{"formula": "Sn5S3Se7", "sg": "Cm", "xc": "PBE+D3(BJ)", "cell parameter a [Å]": 23.03, "b-axis lattice constant [Å]": 3.793, "c [Å]": 8.855, "mass per unit volume [g/cm3]": 5.560, "mean nearest-neighbour distance [Å]": 2.657, "lattice angle β of the conventional cell [°]": 106.4}